Computed values

[r²SCAN] CoTi (Pm-3m) (remark: run without spin, though r2SCAN and PBEsol would make the crystal ferromagnetic): mean net atomic charge of Co from Bader (QTAIM) analysis = -1.30 e, mean net atomic charge of Ti from Bader (QTAIM) analysis = 1.30 e